pristine W(110), As atom (bonded to 3 H, and to W of the surface) of intact adsorbed AsH3, 0.88 nm⁻² coverage / PBEsol ΔSCF on r²SCAN+rVV10 geometries (remark: not checked against measurements; at best metastable, as a reacted form is lower) / work-function-corrected As 3d5/2 binding energy shift vs. As with 3 bonded H neighbours in AsH3 vapour (Φ of the adsorbate-free surface added): -1.62 eV